Calculated properties

Task: estimate the HSE06 result for Cu-site In (In(Cu)) (4-fold site) in paramelaconite (Cu4O3) (1 in 16) (remark: doubtful: the cell isn't fully relaxed).
Answer: electronic DOS in a window of about ±0.4 eV centered on the Fermi energy 0.131 states/eV per atom, spin polarization near EF -92.09 %, net spin magnetization integrated over the cell 6 Bohr magnetons and largest atomic spin magnetic moment 0.682 Bohr magnetons

Task: estimate the r2SCAN result for CaRh2Ge2 (I4/mmm).
Answer: electronic DOS in a window of about ±0.4 eV centered on the Fermi energy 0.332 states/eV per atom

Task: estimate the PBEsol result for Pd4Mg3Al (Im-3m).
Answer: electronic DOS in a window of about ±0.4 eV centered on the Fermi energy 0.390 states/eV per atom, Γ-point frequency of the computational cell's topmost phonon branch 314.3 cm⁻¹ and mixing energy relative to PdAl and PdMg in the Pm-3m structure -14.43 meV/atom

Q: What does HSE06 give for Si-site Sb (Sb(Si)) (5-fold site) in PdBaSi3 (I4mm) (1 in 15)?
A: The electronic DOS in a window of about ±0.4 eV centered on the Fermi energy is 0.284 states/eV per atom.

Q: What does r2SCAN give for a neutral missing Ra atom (V(Ra)) in AgRaLiAs2 (I-4m2) (25-atom cell)?
A: The electronic DOS in a window of about ±0.4 eV centered on the Fermi energy is 0.244 states/eV per atom.

Task: estimate the r2SCAN+SOC result for Ga4Ag8Sr (C2/m).
Answer: electronic DOS in a window of about ±0.4 eV centered on the Fermi energy 0.290 states/eV per atom

Q: What does PBEsol give for Co-site Bi (Bi(Co)) in full-Heusler SnCo2Mn (1 in 16)?
A: The electronic DOS in a window of about ±0.4 eV centered on the Fermi energy is 0.483 states/eV per atom, the spin polarization near EF is 15.42 %, the net spin magnetization integrated over the cell is 41.54 Bohr magnetons and the largest atomic spin magnetic moment is 3.279 Bohr magnetons.

Q: What does r2SCAN give for a neutral missing Pd atom (V(Pd)) in ZnAu5Pd2 (Pbam) (32-atom cell)?
A: The electronic DOS in a window of about ±0.4 eV centered on the Fermi energy is 0.280 states/eV per atom.